DFT results

[r2SCAN meta-GGA] copper (Cu) in Fm-3m, No. 225, in shear on (111) along [1-10], other stresses relaxed: interatomic distance of the Cu-Cu neighbours stretched most by the load at 0% strain in shear = 2.527 Å, interatomic distance of the Cu-Cu neighbours stretched most by the load at 1.4% strain in shear = 2.540 Å, interatomic distance of the Cu-Cu neighbours stretched most by the load at 3.5% strain in shear = 2.562 Å, interatomic distance of the Cu-Cu neighbours stretched most by the load at 7% strain in shear = 2.602 Å, interatomic distance of the Cu-Cu neighbours stretched most by the load at 10.5% strain in shear = 2.646 Å, interatomic distance of the Cu-Cu neighbours stretched most by the load at 12.2% strain in shear = 2.670 Å